PBEsol on HSE06 geometries gives Al replacing Ga complexed with B replacing Ga (AlGa–BGa) in GaN (charge +1, spin 1/2, about Cs symmetry, nucleus: Ga with 4 N at 1.93 to 2.05 Å, 5.23 Å from the atom with the most spin, mean of 2 alike) a C_Q(⁶⁹Ga) of 23.2 MHz and a Voronoi spin population of the atom of 0.001 electrons.